inverse perovskite Ca₃SnO, at p = 0.5 GPa by r2SCAN50 => calculated E_g (direct) 2.400 eV
CsCuAs (C2/m) by DFT-PBEsol (remark: without LO-TO splitting) => ω_max(Γ) 309 1/cm
HfCoIn₅ (P4/mmm) by DFT-r2SCAN => bulk elastic modulus 92 GPa
C₅₆H₆₂Sn₂ (P1̄) by DFT (LDA) => calculated E_g (direct) 1.265 eV